{"formula": "La2Co3Ni", "sg": "R-3m", "xc": "PBEsol", "ρ [g/cm3]": 9.240, "average nearest-neighbor distance ⟨dNN⟩ [Å]": 2.663, "cell parameter a [Å]": 5.017, "unit cell dimension c [Å]": 12.70, "average distance from Co to its 12 nearest neighbors [Å]": 2.754}
{"formula": "triclinic GaAlIn2B2As6", "sg": "P1", "xc": "r2SCAN", "ρ [g/cm3]": 5.248, "average nearest-neighbor distance ⟨dNN⟩ [Å]": 2.250, "cell parameter a [Å]": 6.751, "lattice constant b [Å]": 6.754, "unit cell dimension c [Å]": 6.817, "average first-shell bond length around the As site [Å]": 2.289}
{"formula": "monoclinic AlPt3Ni", "sg": "Cm", "xc": "r2SCAN", "ρ [g/cm3]": 15.87, "average nearest-neighbor distance ⟨dNN⟩ [Å]": 2.594, "average distance from Ni to its 12 nearest neighbors [Å]": 2.700, "average distance from Pt to its 12 nearest neighbors [Å]": 2.719}
{"formula": "orthorhombic Au2Nb3Ta", "sg": "Amm2", "xc": "r2SCAN", "ρ [g/cm3]": 13.42, "average nearest-neighbor distance ⟨dNN⟩ [Å]": 2.811, "cell parameter a [Å]": 3.634, "lattice constant b [Å]": 4.289, "unit cell dimension c [Å]": 13.55, "average nearest-neighbor distance at the 14-coordinate Nb site [Å]": 3.042}
{"formula": "rhombohedral VB3", "sg": "R-3m", "xc": "r2SCAN", "ρ [g/cm3]": 4.123, "average nearest-neighbor distance ⟨dNN⟩ [Å]": 1.847, "cell parameter a [Å]": 5.178, "unit cell dimension c [Å]": 8.677, "average nearest-neighbor distance at the 12-coordinate V site [Å]": 2.253}
{"formula": "TiNbGe", "sg": "I4/mmm", "xc": "r2SCAN", "ρ [g/cm3]": 6.964, "average nearest-neighbor distance ⟨dNN⟩ [Å]": 2.626, "cell parameter a [Å]": 3.774, "unit cell dimension c [Å]": 14.29, "min. NN distance for Nb [Å]": 2.668}
{"formula": "TaV2Ge6", "sg": "C222", "xc": "r2SCAN", "ρ [g/cm3]": 8.833, "average nearest-neighbor distance ⟨dNN⟩ [Å]": 2.591, "cell parameter a [Å]": 4.871, "lattice constant b [Å]": 8.377, "unit cell dimension c [Å]": 6.622, "average nearest-neighbor distance at the 10-coordinate V site [Å]": 2.720}
{"formula": "tetragonal SnAu2MgCa", "sg": "I-4m2", "xc": "r2SCAN", "ρ [g/cm3]": 8.340, "average nearest-neighbor distance ⟨dNN⟩ [Å]": 2.849, "cell parameter a [Å]": 4.332, "unit cell dimension c [Å]": 12.24, "average nearest-neighbor distance at the 16-coordinate Ca site [Å]": 3.547}
{"formula": "monoclinic Ga2ZnTe2Se2", "sg": "C2", "xc": "HSE06", "ρ [g/cm3]": 5.275, "average nearest-neighbor distance ⟨dNN⟩ [Å]": 2.502, "cell parameter a [Å]": 8.128, "lattice constant b [Å]": 11.35, "unit cell dimension c [Å]": 5.827, "lattice parameter β (conventional cell) [degrees]": 133.6}
{"formula": "orthorhombic Al7Ir", "sg": "Cmmm", "xc": "r2SCAN", "ρ [g/cm3]": 5.285, "average nearest-neighbor distance ⟨dNN⟩ [Å]": 2.741, "cell parameter a [Å]": 5.488, "lattice constant b [Å]": 7.827, "unit cell dimension c [Å]": 5.575, "average nearest-neighbor distance at the 12-coordinate Ir site [Å]": 2.758}
{"formula": "monoclinic RbKSiF2Cl4", "sg": "Cm", "xc": "r2SCAN", "ρ [g/cm3]": 2.562, "average nearest-neighbor distance ⟨dNN⟩ [Å]": 2.221, "cell parameter a [Å]": 11.27, "lattice constant b [Å]": 6.935, "lattice parameter β (conventional cell) [degrees]": 126.9, "average distance from Rb to its 11 nearest neighbors [Å]": 3.349}
{"formula": "ZrHf2Ru", "sg": "P4mm", "xc": "r2SCAN", "ρ [g/cm3]": 11.56, "average nearest-neighbor distance ⟨dNN⟩ [Å]": 2.881, "cell parameter a [Å]": 3.259, "unit cell dimension c [Å]": 7.428, "average nearest-neighbor distance at the 14-coordinate Hf site [Å]": 3.197}
{"formula": "trigonal Ta5HfC6", "sg": "P-3m1", "xc": "r2SCAN", "ρ [g/cm3]": 14.14, "average nearest-neighbor distance ⟨dNN⟩ [Å]": 2.237, "cell parameter a [Å]": 3.174, "unit cell dimension c [Å]": 15.55, "average nearest-neighbor distance at the 6-coordinate Hf site [Å]": 2.290}
{"formula": "hexagonal CdYSi", "sg": "P-62m", "xc": "PBEsol", "ρ [g/cm3]": 6.133, "average nearest-neighbor distance ⟨dNN⟩ [Å]": 2.790, "cell parameter a [Å]": 7.195, "unit cell dimension c [Å]": 4.156, "average nearest-neighbor distance at the 12-coordinate Cd site [Å]": 3.074}
{"formula": "cubic RuMoZr2", "sg": "Fm-3m", "xc": "r2SCAN", "ρ [g/cm3]": 8.838, "average nearest-neighbor distance ⟨dNN⟩ [Å]": 2.850, "cell parameter a [Å]": 6.582, "average nearest-neighbor distance at the 8-coordinate Ru site [Å]": 2.850}
{"formula": "hcp cadmium", "sg": "P63/mmc", "lab value": "density = 8.7 g/cm³ (298 K)", "xc": "r2SCAN", "ρ [g/cm3]": 8.411, "average nearest-neighbor distance at the 12-coordinate Cd site [Å]": 3.175}